DFT results

monoclinic C6H12N2O4Sn (C2/c, No. 15) was studied in optB88-vdW (remark: doubtful), where its harmonic average of the effective mass of holes over crystal directions equals 4.609 m0.
monoclinic Y2ScBiS6 (C2/m, No. 12) was studied in r2SCAN, where its harmonic average of the effective mass of holes over crystal directions equals 1.392 m0.
Within LDA, trigonal GaAlSb2 (P3m1, No. 156) is found to have a harmonic average of the effective mass of holes over crystal directions of 0.110 m0.
Within PBEsol+D3(BJ), monoclinic C2H6Hg (P21/c, No. 14) (external pressure of 1 GPa) is found to have a harmonic average of the effective mass of holes over crystal directions of 1.467 m0.
monoclinic C6H3F3 (C2/c, No. 15) (external pressure of 3 GPa) was studied in r²SCAN+D3(BJ)-ATM (remark: doubtful), where its harmonic average of the effective mass of holes over crystal directions equals 5.512 m0.
monoclinic Na2Li2MgZnTe4 (Cm, No. 8) (+3.6% [010] uniaxial strain, lateral dimensions fixed) was studied in r2SCAN, where its harmonic average of the effective mass of holes over crystal directions equals 0.597 m0, its energy relative to the unstrained structure equals 5.677 meV/atom and its σ (uniaxial, tension positive) equals 1.793 GPa.
Within BEEF-vdW, rhombohedral LaZnPS (R-3m, No. 166) (remark: doubtful: the gap is so narrow that the bands may be inverted) is found to have a harmonic average of the effective mass of holes over crystal directions of 0.680 m0.
Within rev-vdW-DF2, rhombohedral SbN9 (R-3, No. 148) is found to have a harmonic average of the effective mass of holes over crystal directions of 1.556 m0.
Within PBEsol, tetragonal LiInGeS4 (I-4, No. 82) (remark: doubtful) is found to have a harmonic average of the effective mass of holes over crystal directions of 1.001 m0 and a stiffness matrix element C44 of 21.36 GPa.
Within PBEsol, RbKCuAs (P21/m) (remark: doubtful) is found to have a harmonic average of the effective mass of holes over crystal directions of 2.130 m0.
Within GLLB-SC, trigonal W2Mo2SeTe7 (P3m1, No. 156) (uniaxially strained by +1% along [1-100]) is found to have a harmonic average of the effective mass of holes over crystal directions of 1.493 m0.
An ultrathin sheet of In3GaTe4 (uniaxial strain εxx = +0.75%, x ∥ shortest lattice vector) was studied in LDA, where its harmonic average of the effective mass of holes over crystal directions equals 2.828 m0.